Calculated properties

* a regular Si-O bond near the interface of SiO2 on Si(001), 0.7 Å into the amorphous SiO2 from interface 1, total charge 0, reaction: among the atoms of Si-O + HCl, a step that breaks Cl-H and forms Si-Cl and O-H: HSE06 + transition-state theory with a kT/h prefactor (remark: one path at one site in one model; a more direct path may be much lower; not checked against measurements) log10(k$_{forward}$ [s⁻¹]), ZPE included, at 125 °C -9.0, log10(k$_{forward}$ [s⁻¹]), ZPE included, at 400 °C 0.2, log10 of the ZPE-corrected reverse rate constant in s⁻¹ at 125 °C 10.8, log10 of the ZPE-corrected reverse rate constant in s⁻¹ at 400 °C 11.9